Calculated properties

Task: estimate the HSE06+SOC result for conduction-band electrons in Al(OH)₂Br·2H₂O (No. 15).
Answer: Seebeck coefficient α for a doping density of 1e+18/cm³ at 600 K -478 μV/K, Seebeck coefficient α for a doping density of 1e+19/cm³ at 600 K -283 μV/K and Seebeck coefficient α for a doping density of 1e+20/cm³ at 600 K -113 μV/K

Q: What does r2SCAN+SOC give for conduction-band electrons in cesium silver sulfide CsAg₃S₂ (No. 12) (remark: The undoped crystal's own electrons and holes change the coefficient by 10 μV/K or more up to 10¹⁸ per cm³ at 900 K, and the second set's often at heavier doping and lower temperature too. Those values hang on the gap, and on giving electrons and holes the same relaxation time. r2SCAN usually makes a gap too narrow. HSE06 gives these bands a gap of 1.31 eV)?
A: The Seebeck coefficient α for a doping density of 1e+18/cm³ at 600 K is -423 μV/K, the Seebeck coefficient α for a doping density of 1e+19/cm³ at 600 K is -233 μV/K and the Seebeck coefficient α for a doping density of 1e+20/cm³ at 600 K is -87 μV/K.

Q: What does r2SCAN+SOC give for holes in Sr2In2O5 (C2/m)?
A: The Seebeck coefficient α for a doping density of 1e+18/cm³ at 600 K is 763 μV/K, the Seebeck coefficient α for a doping density of 1e+19/cm³ at 600 K is 564 μV/K, the Seebeck coefficient α for a doping density of 1e+20/cm³ at 600 K is 367 μV/K and the Seebeck coefficient α for a doping density of 1e+21/cm³ at 600 K is 176 μV/K.

Q: What does HSE06+SOC give for holes in powellite (calcium molybdenum oxide)?
A: The Seebeck coefficient α for a doping density of 1e+18/cm³ at 600 K is 815 μV/K, the Seebeck coefficient α for a doping density of 1e+19/cm³ at 600 K is 616 μV/K, the Seebeck coefficient α for a doping density of 1e+20/cm³ at 600 K is 418 μV/K and the Seebeck coefficient α for a doping density of 1e+21/cm³ at 600 K is 222 μV/K.

Q: What does HSE06+SOC give for holes in YO(OH) (yttrium oxide hydroxide) (No. 11)?
A: The Seebeck coefficient α for a doping density of 1e+18/cm³ at 600 K is 685 μV/K, the Seebeck coefficient α for a doping density of 1e+19/cm³ at 600 K is 487 μV/K, the Seebeck coefficient α for a doping density of 1e+20/cm³ at 600 K is 291 μV/K and the Seebeck coefficient α for a doping density of 1e+21/cm³ at 600 K is 116 μV/K.

Task: estimate the HSE06+SOC result for holes in CaCuFS (No. 129).
Answer: Seebeck coefficient α for a doping density of 1e+18/cm³ at 600 K 727 μV/K, Seebeck coefficient α for a doping density of 1e+19/cm³ at 600 K 529 μV/K, Seebeck coefficient α for a doping density of 1e+20/cm³ at 600 K 330 μV/K and Seebeck coefficient α for a doping density of 1e+21/cm³ at 600 K 133 μV/K

Q: What does r2SCAN+SOC give for conduction-band electrons in lutetium bismuth oxide LuBi₃O₆ (No. 148)?
A: The Seebeck coefficient α for a doping density of 1e+18/cm³ at 600 K is -702 μV/K, the Seebeck coefficient α for a doping density of 1e+19/cm³ at 600 K is -504 μV/K, the Seebeck coefficient α for a doping density of 1e+20/cm³ at 600 K is -307 μV/K and the Seebeck coefficient α for a doping density of 1e+21/cm³ at 600 K is -117 μV/K.

Task: estimate the HSE06+SOC result for electrons in Ca4AsNSe (I4mm).
Answer: Seebeck coefficient α for a doping density of 1e+18/cm³ at 600 K -479 μV/K, Seebeck coefficient α for a doping density of 1e+19/cm³ at 600 K -284 μV/K and Seebeck coefficient α for a doping density of 1e+20/cm³ at 600 K -117 μV/K